DFT results

With LAK on r2SCAN geometries, we obtain for an In atom (bonded to 5 O; 3.92 Å from the defect) at an O vacancy (charge 0; the missing O was bonded to 2 In and 1 Zn; nearest metals Zn at 1.7 Å, In at 1.9 Å, In at 2.4 Å, Zn at 2.9 Å and Zn at 3.1 Å) in InGaZnO₄ quenched into the amorphous state at 270 K ps⁻¹ (remark: such values missed their lab check, which had only other elements; a learned potential made the glass) a ¹¹⁵In NQCC (C_Q) of -199 MHz.